First-principles data

With HSEsol, we obtain for a (11-20)-oriented surface of GaSiO3 (space group P-31m, #162) (slab thickness = 9.4 Å) a calculated band gap of 4.70 eV.

With EV93, we obtain for a (010)-oriented surface of ScO2 (scandium dioxide) (space group C2/m, #12) (slab thickness = 10.1 Å) a calculated band gap of 2.47 eV.

Calculations on a (010)-oriented surface of AlZr2Si2 (space group C2/c, #15) (slab thickness = 5.2 Å) with DFT-HSE06 yield a calculated band gap of 0.00 eV.

With DFT-HSE06, we obtain for Cu2NiRu (space group R3m, #160) a calculated band gap of 0.00 eV.